Simulation summary

reaction Ru(tmm)(CO)3* + O* → Ru(CH2C(CH)CH2)(CO)3* + OH* on Ru(10-15) precovered with 8.9 O per nm², 1.69 nm² cell, tmm: trimethylenemethane
functional: rev-vdW-DF2
remark: this method missed its lab check on clean surfaces' barriers; the layer has a lower arrangement that the search missed; the barrier may be far too high, as the path may not begin at the reactant's lowest pose; the layer rearranges into a higher form than its reference, and a lower one may exist; the search may have missed a lower arrangement of the layer; the clean surface's cell may differ in width; the clean surface's value is doubtful
change in apparent activation energy relative to the clean surface, both measured from the gas phase: 3.05 eV